Calculated properties

At the DFT-r2SCAN level, FeCo2Rh [I-4m2] (at 4 GPa) (remark: without LO-TO splitting) shows an ω_max(Γ) of 290 cm^-1.
According to PET-OMat-S (machine-learned potential), orthorhombic ordered BaSe0.8Te0.2 [Immm] has a formation energy from the elements of -1.99 eV atom⁻¹.
At the r2SCAN+D3(BJ) level, monoclinic ZrSn2S2Se4 [C2/m] shows an electron band mass of 0.85 mₑ.
At the mTASK level, cubic La3ZrO [Pm-3m] shows a N(E) within ~0.2 eV of EF of 0.788 states/eV per atom.
According to DFT-PBEsol, rhombohedral ordered BeS0.2Se0.8 [R3m] has a lowest ω_opt(Γ) (< 0 if imaginary) of 66.63 cm^-1, an average electronic part of the relative permittivity of 5.979, a static refractive index n(0) averaged over directions of 2.445 and an extraordinary minus ordinary refractive index of -0.005.
At the DFT-HSE06 level, orthorhombic Hf3ZrTi2Au3Cu3 [Cmm2] shows a formation energy from the elements of -0.33 eV atom⁻¹.
At the RS-DDH level, Mg2SSe [R-3m] (-0.5% biaxial strain in the (0001) plane) shows a computed minimum direct band gap of 3.914 eV.
According to DFT-r2SCAN, InBiSe2 [R3m] has a mean atomic volume of 30.3 Å³/atom.
According to DFT-r2SCAN, monoclinic SrCaCdS3 [C2/c] (same cell size and shape as SrCaMgS3) has a lowest ω_opt(Γ) (< 0 if imaginary) of 37.45 cm^-1, an average electronic part of the relative permittivity of 5.365 and a static refractive index n(0) averaged over directions of 2.316.
At the r2SCAN+rVV10 level, rhombohedral VS2 [R3m] (under uniaxial strain of -3.6% in the [1-100] direction) shows a net magnetization of 0.32 μ_B/atom.
At the r2SCAN0 level, monoclinic ordered Cd0.75Zn0.25Se0.75Te0.25 [Cm] (at a pressure of 3 GPa) shows a computed minimum direct band gap of 2.389 eV.
At the DFT-HSE06 level, cubic Y6InBiO2 [Fm-3m] (under uniaxial strain of +0.5% in the [110] direction) shows a computed energy gap of 0.00 eV.